r²SCAN+rVV10//rev-vdW-DF2 gives the reaction Ru(C6H6)* → Ru(cyclo[CCHCHCHCHCH])* + H* on Ru(10-15) (remark: the same calculation in rev-vdW-DF2 missed its lab check; the barrier may be too low, as DFT didn't follow the whole path) an activation barrier relative to the adsorbed reactant of 0.84 eV.